HCl on TiN(111) with surface NH groups at full coverage in the next nitrogen lattice positions, adsorbed as the whole molecule, 1.08 per square nanometre by RPA@PBEsol//r2SCAN+rVV10 (remark: not checked against measurements; an idealized termination; at best metastable, as a reacted form is lower in r2SCAN+rVV10) -> E_slab+ads − E_slab − E_ads,free -0.24 eV
atomic F adsorbed on Si(100)-(2×1), with one OH and one H on each dimer, and every OH on the same side of the row, coverage 0.85 per nm² by r2SCAN+rVV10 (remark: not checked against measurements; a bond of the surface opens) -> E_slab+ads − E_slab − E_ads,free -4.02 eV, E_ad referenced to 0.5 F2 -3.16 eV
SiF4 adsorbate on a dried a-SiO2 slab with strained, exposed Si and 1.4 free OH groups/nm², adsorbed as the whole molecule, 0.69 per square nanometre by RPBE-D3//r2SCAN+rVV10 (remark: the same calculation in r2SCAN+rVV10 missed its lab check; one small patch, and a learned potential made the glass; the surface is metastable, as it has a lower form; at best metastable, as a reacted form is lower in r2SCAN+rVV10) -> E_slab+ads − E_slab − E_ads,free -0.27 eV
1,3-diisopropyltriazene adsorbed on bare Cu(111), coverage 0.67 per nm², intact by r2SCAN+rVV10 (remark: this method missed its lab check) -> E_slab+ads − E_slab − E_ads,free -1.55 eV
surface-bound CH3CH2CH2CH3 on silicon-terminated NbSi2(10-12) by optB88-vdW//rev-vdW-DF2 (remark: the same calculation in rev-vdW-DF2 missed its lab check) -> chemisorption or physisorption energy (negative if bound) -0.49 eV, formation energy referenced to gas-phase CH4 and H2 1.47 eV
ZnEt2 adsorbed on bare monoclinic ZrO2(-111), coverage 0.75 per nm², intact by RPBE-D3//r2SCAN+rVV10 (remark: not checked against measurements) -> E_slab+ads − E_slab − E_ads,free -0.97 eV
ZrCp(NMe2)3 adsorbed on Mo(110), with half a layer of O in threefold hollows (2×1), adsorbed as the whole molecule, 0.89 per square nanometre by vdW-DF2 (remark: not checked against measurements; at best metastable, as a reacted form is lower in r2SCAN+rVV10) -> E_slab+ads − E_slab − E_ads,free -0.80 eV
aniline adsorbed on chlorinated monoclinic HfO2(-111), with 2.3 terminal Cl and 6.9 bridging Cl per nm², adsorbed as the whole molecule, 0.76 per square nanometre by ωB97M-V//r2SCAN+rVV10 (remark: not checked against measurements) -> E_slab+ads − E_slab − E_ads,free -0.73 eV
adsorbed AlCl3 on the Si0.5Ge0.5(100)-2×1 surface with singly Cl-terminated dimers (one Cl per dimer atom), adsorbed as the whole molecule, 0.82 per square nanometre by rev-vdW-DF2//r2SCAN+rVV10 (remark: not checked against measurements; one random arrangement of the alloy; counts from the monomer, though the vapour can be largely dimers) -> E_slab+ads − E_slab − E_ads,free -0.55 eV
Al(N(CH3)2)(C2H5)2 adsorbed at the (110) face of Al3Ta with Al termination by RPBE//rev-vdW-DF2 (remark: the same calculation in rev-vdW-DF2 missed its lab check; some starts fell apart, so it may be short-lived) -> chemisorption or physisorption energy (negative if bound) -0.55 eV, reaction energy to form it from solid aluminum and gaseous CH4, NH3 and H2 4.78 eV
HfCl4 on amorphous InGaZnO4 with 6.9 OH/nm², adsorbed as the whole molecule, 0.86 per square nanometre by ωB97M-V//r2SCAN+rVV10 (remark: not checked against measurements; one small patch, and a learned potential made the glass; the surface is metastable, as it has a lower form; a bond of the surface opens) -> E_slab+ads − E_slab − E_ads,free -3.12 eV
SiHMe3 adsorbed on bare C54-TiSi2(001), adsorbed as the whole molecule, 0.64 per square nanometre by optB88-vdW (remark: not checked against measurements; the thin slab distorts; the surface is metastable, as it has a lower form; at best metastable, as a reacted form is lower in r2SCAN+rVV10) -> E_slab+ads − E_slab − E_ads,free -0.95 eV